First-principles data

* diamond cubic Si (Fd-3m), Au at a substitutional site (Au_{Si}), charge +1, spin 1, about Cs symmetry, nucleus: Si with 4 Si at 2.35 to 2.36 Å, 5.91 Å from the atom with the most spin, mean of 3 alike: DD-PBE0 on HSE06 geometries (remark: the ground state is unsure; the isotropic part lacks core polarization) A_iso(²⁹Si) -7.52 MHz, ²⁹Si anisotropic hyperfine parameter b (with A∥ = a + 2b) -2.27 MHz